MnRh3B2C2 (P-6m2)
functional: MS2
N(E) within ~0.2 eV of EF: 0.278 states/eV per atom

ordered Ge0.1Si0.9 (I-4m2)
functional: optB88-vdW
hole effective mass mh* harmonically averaged over directions: 0.215 mₑ

ScY2O4Cl (P4/mmm)
functional: SevenNet-0 (machine-learned potential)
lowest optical phonon frequency at Γ (imaginary shown as negative): -61.45 cm-1

GaAlSbBi (Pmm2)
functional: SevenNet-0 (machine-learned potential)
average volume per atom: 31.8 Å3/atom

WS2, sheet, uniaxial ε = +6% along the shortest lattice translation
functional: PBE
work function φ: 5.79 eV

Ga2AlSb3 (C222_1)
functional: r²SCAN
calculated VBM–CBM gap: 0.87 eV

In3P2Sb (I-4m2)
functional: r²SCAN
average volume per atom: 28.5 Å3/atom

ZrPtS4 (P-3m1)
functional: LDA
remark: doubtful: the gap is so narrow that the bands may be inverted
hole effective mass mh* harmonically averaged over directions: 0.885 mₑ

SnGeSi (Cm), +2.4% biaxial strain in (100), no Poisson relaxation
functional: GFN1-xTB (tight binding)
E(ε) − E(0): 12.54 meV/atom
average in-plane stress (tensile positive): 3.115 GPa

ZnSnO2 (P4mm)
functional: PBE+D3(BJ)
E_form: -1.13 eV per atom

CdPb3O4 (P4mm)
functional: MACE-MPA-0+D3(BJ) (machine-learned potential)
stiffness matrix element C11: 61.45 GPa
stiffness matrix element C12: 63.18 GPa
stiffness matrix element C13: 18.18 GPa
stiffness matrix element C33: 24.11 GPa
stiffness matrix element C44: 10.04 GPa

ordered Sn0.5Ge0.5O (P4mm)
functional: HSE06
remark: doubtful: it includes the strain energy of another functional's geometry
energy difference ΔE with respect to the P4/nmm ordered configuration: 4.198 meV/atom